Calculated properties

We ran PBEsol on orthorhombic HfZr2N (Cmc21) and found that its E_form is -1.05 eV atom⁻¹.
When tetragonal SrRhNiBi2 (P4/nmm) is calculated with AM05 (remark: doubtful: it includes the strain energy of another functional's geometry), the E_form is -0.29 eV atom⁻¹.
We ran r2SCAN+rVV10 on Ti2Mo2GeSi (P4mm) (remark: doubtful: it includes the strain energy of another functional's geometry) and found that its E_form is -0.28 eV atom⁻¹.
We ran PET-MAD-S 1.6+D3(BJ) (machine-learned potential) on trigonal BaAt2 (P-3m1) and found that its E_form is -1.86 eV atom⁻¹.
When SrCuSi2 (Cmcm) is calculated with HSE06, the E_form is -0.32 eV atom⁻¹.
We ran r2SCAN on monoclinic Pd3AuIn (C2/c) and found that its E_form is -0.40 eV atom⁻¹.
When AlB2-type TaB2 (P6/mmm) is calculated with PET-OMAD-S (machine-learned potential), the E_form is -0.72 eV atom⁻¹. Measurements on it find a formation enthalpy of -0.72274 eV/atom (298 K).
We ran SevenNet-l3i5 (machine-learned potential) on RuPS (P21/c) and found that its E_form is -0.59 eV atom⁻¹.
When cubic Laves phase TiCo2 is calculated with HSE06 (remark: doubtful: it includes the strain energy of another functional's geometry), the E_form is 0.27 eV atom⁻¹.
We ran LDA on Ca4Zn2Al (R-3m) (remark: doubtful: it includes the strain energy of another functional's geometry) and found that its E_form is -0.16 eV atom⁻¹.
We ran SevenNet-l3i5 (machine-learned potential) on rhombohedral GeHfO3 (R3m) and found that its E_form is -2.49 eV atom⁻¹.
When tetragonal Nb2CrIr (P4/mmm) is calculated with RPA@r2SCAN, the E_form is -0.24 eV atom⁻¹.